Computed values

compound & system & method & remark & base-10 logarithm of the uptake rate on H-passivated Si(110) divided by that on SiO$_{2}$ at 400 °C & base-10 logarithm of the uptake rate on H-passivated Si(110) divided by that on SiO$_{2}$ at 500 °C & base-10 logarithm of the uptake rate on H-passivated Si(110) divided by that on SiO$_{2}$ at 600 °C \\
\hline
Si(110), with one H on each top Si atom versus amorphous SiO2 with 4.1 OH per nm² & initial uptake of Si3H8 with no inhibitor, precursor at 10 Pa & transition-state theory on optB88-vdW//r²SCAN+rVV10 (no better than guessing on published processes) & r2SCAN+rVV10 missed its lab check on sticking probabilities; first steps on ideal surfaces, not a film's selectivity; one patch of a glass that a learned potential made; the slab has a lower form; this approach missed its lab check on selectivity & -9.2 & -7.9 & -6.9 \\